Calculated properties

Within DFT (r2SCAN), the neutral N vacancy (VN) (site 2 of 5) in Ga8N7P (space group Cm, monoclinic) (32-atom cell) is found to have a calculated largest energy gap near the Fermi level of 0.550 eV and a calculated HOMO-LUMO energy gap ΔEHL of 0.000 eV.

the Al5Cu2Co2Ir(010) surface (space group C2/m, monoclinic) (6.0 Å film) was studied in DFT (r2SCAN), where its average nearest-neighbor distance equals 2.428 Å, its extent of the slab's atomic coordinates along the surface normal equals 4.209 Å and its closest atom–atom distance equals 2.356 Å.

Ge2Bi2S5 (space group P-3m1, trigonal) was studied in rVV10, where its lowest optical-branch frequency at the BZ center (negative for an imaginary mode) equals -88.57 1/cm.

WTi2C2 (space group R3m, rhombohedral) was studied in rVV10, where its enthalpy of formation equals -0.6 eV/atom.

Within DFT (r2SCAN), the GaZnIr2(110) surface (space group P4/mmm, tetragonal) (8.5 Å film) is found to have a γ_surf of 2.0 J m-2.

An As dopant on a Si site (AsSi) (site 2 of 3) in ZnPd3Sr2Si4 (space group P-4m2, tetragonal) (5% As) was studied in DFT (r2SCAN), where its length of lattice vector a equals 4.287 Å, its lattice constant c equals 10.15 Å, its average of the 4 shortest interatomic distances from the doping site equals 2.548 Å and its relative change in volume per atom equals 0.569 %.

Within DFT (PBEsol), Si substituting for Al in CuAlSTe (space group I212121) (1 in 8) is found to have a ΔE_sub of 2.1 eV.

Sn3CuAu2 (space group P6322, hexagonal) was studied in PET-MAD-S 1.6 (machine-learned potential) (remark: without LO-TO splitting), where its highest Γ-point phonon frequency equals 202 1/cm.

Within BEEF-vdW, Co2Ir2Ru (space group R-3m, rhombohedral) is found to have a total magnetic moment per atom of 0.6 μB/atom.

Within LAK, Ta2PbBaO6 (space group P4/mmm, tetragonal) is found to have a calculated energy band gap of 0.0 eV.

Within MACE-MPA-0 (machine-learned potential), K8Na4P2BiSb (space group Imm2, orthorhombic) is found to have an enthalpy of formation of -0.3 eV/atom.

Within hybrid DFT (HSE06), the Bi3ScO6(010) surface (space group P21/c, monoclinic) (12.3 Å film) is found to have an average nearest-neighbor distance of 2.104 Å.